{"formula": "Ge (germanium)", "case": "C_Ge–Bi_Ge center, total magnetization (μB): 1 for q = 0, 0 for q = -1", "xc": "DFT (r2SCAN)", "remark": "one charge would lose its carrier to a band; such energies were too low in their lab check", "vertical photoionisation energy for electron release from charge state -1 [eV]": 0.07, "vertical emission energy for radiative capture of a hole by the defect in charge state -1 [eV]": 0.37}
{"formula": "monoclinic zirconia", "sg": "P21/c", "case": "Ir_Zr center, total magnetization (μB): 0 for q = -1, 1 for q = -2", "xc": "hybrid DFT (HSE06)", "remark": "a lower electronic state was found; one charge is never the lowest (negative U); such energies were too low in their lab check", "vertical photoionisation energy for electron release from charge state -2 [eV]": 3.83}
{"formula": "AlN (aluminum nitride)", "case": "C_Al center, total spin moment of 0 μB in the -1 charge state and 1 μB in the -2 charge state, with a metastable structure in the -1 charge state", "xc": "hybrid DFT (HSE06)", "remark": "it has rearranged away from the named sites; one charge is never the lowest (negative U); such energies were too low in their lab check", "vertical photoionisation energy for electron release from charge state -2 [eV]": 2.12, "vertical emission energy for radiative capture of a hole by the defect in charge state -2 [eV]": 3.47}
{"formula": "alpha-alumina", "sg": "R-3c", "case": "Hg_Al center, total magnetization (μB): 1 for q = -2, 0 for q = -3", "xc": "HISS", "remark": "such values missed their lab check", "vertical photoionisation energy for electron release from charge state -3 [eV]": 2.73, "vertical emission energy for radiative capture of a hole by the defect in charge state -3 [eV]": 6.72}
{"formula": "cubic indium oxide", "case": "Te_O center, total spin moment of 0 μB in the +6 charge state and 1 μB in the +5 charge state, with a metastable structure in the +6 charge state", "xc": "HISS", "remark": "it has rearranged away from the named sites; a lower state was found; one charge is never the lowest (negative U); an unsure charge correction; such values missed their lab check", "vertical photoionisation energy for electron release from charge state +5 [eV]": 3.44}
{"formula": "HfZrO4", "sg": "Pc", "case": "Y on Zr's site next to interstitial H, net spin 1 μB at charge +1 and 0 μB at charge 0, in a metastable form at charge 0", "xc": "DFT (r2SCAN)", "remark": "the same atoms are lower as another defect; one charge would lose its carrier to a band; the host also self-traps holes; such energies were too low in their lab check", "optical ionization energy (vertical) for hole detrapping from charge +1 [eV]": 0.90}
{"formula": "baddeleyite-type hafnium oxide", "case": "Ta_Hf–N_O center, 4-fold Hf-coordinated O site, mean distance 2.20 Å, total magnetic moment 1 μB for q = -1 and 2 μB for q = -2", "xc": "hybrid DFT (HSE06)", "remark": "the pair isn't bound at some charges; such energies were too low in their lab check", "vertical photoionisation energy for electron release from charge state -2 [eV]": 0.94}
{"formula": "bixbyite yttrium oxide", "case": "Zr_Y center, 6-coordinate Y site, mean Y–O bond length 2.28 Å, spin-only moments 1 μB (charge 0) and 0 μB (charge -1), charge -1 in a higher-lying local minimum", "xc": "hybrid DFT (HSE06)", "remark": "a lower electronic state was found; such energies were too low in their lab check", "vertical photoionisation energy for electron release from charge state -1 [eV]": 1.31}